Calculated properties

Calculations on the neutral point defect v(As) (site 5 of 5) in Al1 As5 Ga4 in Cm (30-atom cell, μi = μi(pure element)) with LDA (remark: doubtful: it includes the strain energy of another functional's geometry) yield a formation energy of 3.89 eV.